Simulation summary

Compound	Symmetry	Case	Method	Remark	Result
OZr3	P6322	(0001) plane strained biaxially by +1%, remaining dimensions unchanged	SevenNet-l3i5 (machine-learned potential)	-	E_strain 2.631 meV atom⁻¹; average in-plane stress (tensile positive) 2.299 GPa
Cu7Nb	Fm-3m	+0.8% (001) biaxial strain	SevenNet-0 (machine-learned potential)	-	E_strain 0.329 meV atom⁻¹; average in-plane stress (tensile positive) 0.482 GPa
Ni3Si	Pm-3m	-1% (110) biaxial strain	GFN1-xTB (tight binding)	-	E_strain 0.223 meV atom⁻¹; average in-plane stress (tensile positive) -0.732 GPa
AgBiCu	I4/mmm	[100] axis strained by +2.4%, remaining dimensions unchanged	PET-MAD-S 1.6 (machine-learned potential)	-	E_strain 3.623 meV atom⁻¹; uniaxial stress σ (positive in tension) 2.321 GPa
AgCo	R-3m	(0001) plane strained biaxially by +1.6%, remaining dimensions unchanged	SevenNet-0 (machine-learned potential)	-	E_strain 7.729 meV atom⁻¹; average in-plane stress (tensile positive) 5.078 GPa
SrPd4O8	R-3m	+3% biaxial strain in the (0001) plane, other dimensions held	PET-MAD-S 1.6 (machine-learned potential)	-	E_strain 22.23 meV atom⁻¹; average in-plane stress (tensile positive) 7.450 GPa
Mg2Ni9Sc	R-3m	(0001) plane strained biaxially by +2%, remaining dimensions unchanged	PET-OMat-S (machine-learned potential)	-	E_strain 10.22 meV atom⁻¹; average in-plane stress (tensile positive) 6.043 GPa
BaCu2O2	I41/amd	+3% (110) biaxial strain	rigid-ion Morse (force field)	doubtful: it relaxed to a cell whose proportions differ from the given one's by over 8%	E_strain 7.254 meV atom⁻¹; average in-plane stress (tensile positive) 2.378 GPa
Ag15P4S16Cl3	I-43d	+1.5% biaxial strain in the (110) plane	PET-OMAD-S (machine-learned potential)	doubtful: the cells may differ in a second way, such as a distortion that only some of them made, so their differences needn't come from the stated change	E_strain 0.159 meV atom⁻¹; average in-plane stress (tensile positive) 0.517 GPa
Ti4AlN3	P63/mmc	+3% biaxial strain in the (10-10) plane	r2SCAN	-	E_strain 26.82 meV atom⁻¹; average in-plane stress (tensile positive) 12.15 GPa
Ag2CdGeSe3Te	Cm	uniaxial [100] strain of +1%	MACE-MPA-0+D3(BJ) (machine-learned potential)	-	E_strain 0.269 meV atom⁻¹; uniaxial stress σ (positive in tension) 0.317 GPa
Cu2Ga2O5Se2Sr3	I4/mmm	uniaxial [100] strain of +0.5%	BEEF-vdW	-	E_strain 0.065 meV atom⁻¹; uniaxial stress σ (positive in tension) 0.343 GPa
In2Al5P6As	R3m	+1.5% biaxial strain in the (11-20) plane, other dimensions held	PET-OMAD-S (machine-learned potential)	-	E_strain 5.345 meV atom⁻¹; average in-plane stress (tensile positive) 2.521 GPa
C6H16B2Cl4N2	P-1	+1.5% (001) biaxial strain	rVV10	-	E_strain 0.365 meV atom⁻¹; average in-plane stress (tensile positive) 0.400 GPa
Au4Mg3Mn	I4/mmm	(001) plane strained biaxially by +2.25%, remaining dimensions unchanged	PBEsol	doubtful	E_strain 10.71 meV atom⁻¹
elpasolite Cs2F6GaK	-	uniaxial [001] strain of +3%	PET-OMat-S+D3(BJ) (machine-learned potential)	-	E_strain 2.728 meV atom⁻¹; uniaxial stress σ (positive in tension) 1.479 GPa